{"compound": "Zr3Hf2TiGe2P", "space_group": "Amm2", "method": "optB86b-vdW", "mean density of states in a window of roughly ±0.4 eV centred on EF [states/eV per atom]": 0.451}
{"compound": "ScNi5Al4", "space_group": "P4/mmm, No. 123", "system": "point defect Ag_{Ni} (14-fold site), 1 in 20", "method": "TM", "remark": "doubtful: it includes the strain energy of another functional's geometry", "substitution energy E_sub [eV]": 1.62}
{"compound": "(001)-oriented Ta3Au2 surface", "space_group": "I4/mmm, No. 139", "system": "15.2 Å film", "method": "HSE06", "mean density of states in a window of roughly ±0.2 eV centred on EF [states/eV per atom]": 0.607}
{"compound": "MgAg2Cu", "space_group": "I-4m2, No. 119", "system": "point defect V_{Mg}^{0}, 36-atom cell", "method": "PBEsol", "mean density of states in a window of roughly ±0.4 eV centred on EF [states/eV per atom]": 0.301}
{"compound": "Fe4Co3PtNi2", "space_group": "P4mm, No. 99", "method": "HSE06", "remark": "doubtful: it includes the strain energy of another functional's geometry", "E_f [eV atom⁻¹]": -0.29}
{"compound": "(100)-oriented HfSi2C3 surface", "space_group": "Imm2, No. 44", "system": "6.4 Å film", "method": "HSE06", "ionization potential [eV]": 4.75}
{"compound": "Bi2OS2", "space_group": "P4/nmm, No. 129", "system": "point defect C_{S} (4-fold site), 25% C", "method": "rVV10", "remark": "doubtful: the moment doesn't fit the electron count, so bands are partly filled on this k-mesh", "calculated HOMO-LUMO energy gap ΔEHL [eV]": 0.000}
{"compound": "KMgSbCl6", "space_group": "P312, No. 149", "method": "PBEsol", "calculated energy band gap [eV]": 3.38}
{"compound": "U2Ni3Al", "space_group": "P63/mmc", "system": "(10-10) surface, 13.4 Å film", "method": "LDA", "remark": "doubtful", "E_vac − EF [eV]": 3.62}
{"compound": "MgRh2Zn2", "space_group": "P4/mbm, No. 127", "method": "PET-OMat-S (machine-learned potential)", "bulk elastic modulus [GPa]": 131}
{"compound": "(10-10)-oriented Ta4Nb5 surface", "space_group": "P-3m1, No. 164", "system": "12.0 Å film", "method": "HISS", "remark": "doubtful: it includes the strain energy of another functional's geometry", "E_surf [J m-2]": 2.82}
{"compound": "Ag2In2SiSe6", "space_group": "Cc", "system": "Ga substituting for In (site 1 of 2), 1 in 8", "method": "r2SCAN", "lattice constant a [Å]": 12.74, "lattice constant b [Å]": 7.529, "lattice constant c [Å]": 12.71, "average distance from the dopant site to its 4 nearest neighbors [Å]": 2.453, "volume change per atom [%]": -0.966}
{"compound": "PdAu7Ag4", "space_group": "P-1", "system": "neutral Au vacancy (site 3 of 4), 24-atom cell", "method": "r2SCAN", "average outward movement of the atoms coordinating the defect site [Å]": -0.038, "max. displacement of host atoms [Å]": 0.080}
{"compound": "InGa3P3Sb", "space_group": "Cm, No. 8", "method": "r2SCAN", "lattice constant a [Å]": 6.987, "lattice constant b [Å]": 4.048, "lattice constant c [Å]": 13.36, "crystal density [g cm⁻³]": 4.736, "mean nearest-neighbour distance [Å]": 2.425, "average distance from Ga to its 4 nearest neighbors [Å]": 2.475}
{"compound": "Ga2AlTe3", "space_group": "C2/m", "method": "r2SCAN+D4", "remark": "doubtful: it includes the strain energy of another functional's geometry", "E_f [eV atom⁻¹]": -0.44}
{"compound": "Nb2TiVO8", "space_group": "Imm2, No. 44", "system": "point defect N_{O} (site 1 of 4), 1 in 24", "method": "PBEsol", "mean density of states in a window of roughly ±0.4 eV centred on EF [states/eV per atom]": 0.443, "degree of spin polarisation around EF [%]": 54.30, "cell spin magnetic moment [Bohr magnetons]": 7.781, "largest atomic spin magnetic moment [Bohr magnetons]": 1.536}